Calculations on the Ni–S complex (Ni$_{\mathrm{i}}$–S$_{\mathrm{Si}}$) in diamond cubic Si [Fd-3m] (total spin moment of 0 μB in the +2 charge state and 1 μB in the +1 charge state) with DD-r²SCAN yield a generalized coordinate change ΔQ, charge states +2/+1 of 1.29 amu^½ Å and a peak atomic displacement for the +2/+1 charge-state pair of 0.12 Å.

With transition-state theory on HSE06-D3(BJ)//r²SCAN+rVV10, we obtain for the reaction O-H* + Ru(PhEt)(Et-chd) → O-Ru(Et-chd)(PhEt·H)* (Ru(PhEt)(Et-chd) = (1-ethyl-1,4-cyclohexadiene)(ethylbenzene)ruthenium) on Cu$_2$O(100) slab with 5.6 bridge-bonded OH per nm² (native Cu oxide model) (surface cell area 1.43 nm², p = 10 Pa) (remark: r2SCAN+rVV10 missed its lab check on sticking probabilities; a lower path may exist; crowded by its periodic images; with estimated vibrations) a log10(k/s⁻¹) from the adsorbed state at 250 °C of -5.9.